Calculated properties

## triclinic Ti5VP6O24 (space group P1)
r²SCAN+U shifted to the HSE06 gap results
coefficient of direct absorption for 589 nm light: 3.7 per μm

## Sr4Sn4O11 (space group Pm)
r²SCAN shifted to the HSE06 gap results
coefficient of direct absorption for 589 nm light: 7.4 per μm

## triclinic C30H18N4 (space group P-1)
r²SCAN+rVV10 shifted to the HSE06 gap results
coefficient of direct absorption for 589 nm light: 48 per μm

## Zr2AtBr5 (space group Amm2)
r²SCAN shifted to the HSE06 gap with spin–orbit coupling results
coefficient of direct absorption for 589 nm light: 13 per μm

## Na3FeSiO4(BO3) (space group P21/m)
r²SCAN+U shifted to the HSE06 gap results
coefficient of direct absorption for 589 nm light: 3.4 per μm

## monoclinic NbPb2Na3S6 (space group C2/m)
r²SCAN shifted to the HSE06 gap results
coefficient of direct absorption for 589 nm light: 27 per μm

## RbPdH2F8 (space group P-1)
r²SCAN shifted to the HSE06 gap results
coefficient of direct absorption for 589 nm light: 19 per μm

## monoclinic Rh2RbCs3O6 (space group C2/m)
r²SCAN+rVV10 shifted to the HSE06 gap results
coefficient of direct absorption for 589 nm light: 9.8 per μm
ideal solar cell efficiency for a 0.5 μm thick absorber with direct absorption only: 11.5 %

## CeUO4 (space group R-3m)
r²SCAN+U shifted to the HSE06 gap results
coefficient of direct absorption for 589 nm light: 17 per μm

## monoclinic RuAgLi2Cl8 (space group P2/m)
r²SCAN shifted to the HSE06 gap results
coefficient of direct absorption for 589 nm light: 21 per μm

## C5H4Br13Cu5N (space group P-1)
r²SCAN+rVV10 shifted to the HSE06 gap results
coefficient of direct absorption for 589 nm light: 12 per μm

## RbMgNiCl6 (space group C2)
r²SCAN+U+rVV10 shifted to the HSE06 gap results
coefficient of direct absorption for 589 nm light: 11 per μm